crystal  space group  theory  remark  La₄AgZn₂Al–La₄AuZn₂Al mixing energy (C2/m endmembers as reference) [meV/atom]
monoclinic La₁₂Ag₂AuZn₆Al₃  C2/m  r2SCAN+SOC  doubtful: it includes the strain energy of another functional's geometry  -1.497